Calculated properties

[PBE0-D3(BJ)/SMD//B3LYP-D4] aqueous-phase hydrolysis of the Si-O linkage by water in the Si(OH)2F-OSiH3 cluster representing SiO2, 6 additional explicit water molecules, pure water, associative mechanism (remark: this method missed its lab check; in ωB97M-V/SMD it lies below a neighboring minimum, so is no barrier from that side): ΔG of TS2 vs. separated reactants (H transfer, 25 °C) = 34.1 kJ/mol, ΔG‡ for H transfer via TS3 measured from the separated reactants at 25 °C = 41.8 kJ/mol, ΔG(TS4) vs. separated reactants (Si–O cleavage, 25 °C) = 48.2 kJ/mol
[r2SCAN+rVV10] tetragonal (P42/nmc) HfO2 co-doped with 6.25 at.% Sr and 6.25 at.% Mo (cation basis), fully relaxed Hf28Sr2Mo2O64 supercell, one special quasi-random structure (remark: the tetragonal cell is distorted, and is tetragonal only on average): mean Bader charge on Sr atoms = 1.60 e, mean Bader charge on Hf atoms = 2.74 e, mean Bader charge on Mo atoms = 2.82 e, mean Bader charge on O atoms = -1.33 e
[HSE] monoclinic HfO2 (space group P21/c), Nb on Hf's site next to Sc on Hf's site, charge +1, spin 1/2, about C1 symmetry, nucleus: O with 2 Hf at 2.15 to 2.23 Å and 1 Sc at 2.19 Å, with the most spin: net p-electron spin within the atom's projector augmented-wave sphere = 0.653 electrons
[r2SCAN+rVV10 on rescaled rev-vdW-DF2 geometries] inward hopping of H at the Rh (100) facet, most weakly bound atom of a 15.5 atoms/nm² H adlayer (9 per cell), the rest remaining adsorbed, from its most stable subsurface site within 2.15 Å of the surface to its most stable site at a depth of 2.15–4.3 Å (remark: not checked against measurements): overall energy barrier without zero-point correction = 0.37 eV
[HSE06 on r2SCAN geometries] amorphous In-Ga-Zn-O (In:Ga:Zn = 1:3:6), Ga atom (neighbours O at 1.83, 1.87, 1.88 and 1.93 Å; nearest metal Ga at 2.93 Å; 4.08 Å from the defect) at an O vacancy holding one H (charge 0; as H on metal; the missing O was bonded to 1 Ga and 3 Zn; nearest metals Zn at 1.8 Å, Zn at 2.0 Å, Ga at 2.2 Å, Zn at 2.5 Å and Zn at 3.2 Å) (remark: not checked against measurements; a learned potential made the glass; this method's Ga and In couplings were 30 to 70% too small in two measured radicals; the isotropic part lacks core polarization; this form is never the stable one in HSE06): A_iso(⁶⁹Ga) = 157 MHz, ⁶⁹Ga principal HFCC (smallest in magnitude) = 148 MHz, intermediate-magnitude principal value of the ⁶⁹Ga hyperfine tensor = 148 MHz, largest-magnitude principal component of the gallium-69 hyperfine interaction = 175 MHz
[r2SCAN with HSE06 band edges] Zn2SnO4 (space group P4122), Ce on Sn's site (remark: not checked against measurements): only stable charge state q = 0.00 e
[HSE06 on r2SCAN geometries] amorphous-phase Ga2O3, Ga atom (bonded to 5 O; 3.16 Å from the defect) at interstitial H (charge -1; as H on metal; nearest metals Ga at 1.6 Å, Ga at 2.8 Å, Ga at 2.9 Å, Ga at 3.0 Å and Ga at 3.2 Å) (remark: such values missed their lab check; a learned potential made the glass; usually not the lowest form at this charge): C_Q(⁷¹Ga) = -6.6 MHz
[DD-PBE0 on HSE06 geometries] gallium(III) phosphide, Ti_Ga, charge -1, spin 1, about Td symmetry, nucleus: Ga with 4 P at 2.33 to 2.37 Å, 3.87 Å from the atom with the most spin, mean of 12 alike (remark: the isotropic part lacks core polarization): ⁶⁹Ga isotropic hyperfine coupling = 73.9 MHz, Ga-69 dipolar hyperfine constant A_dip (A∥ = A_iso + 2A_dip) = 1.36 MHz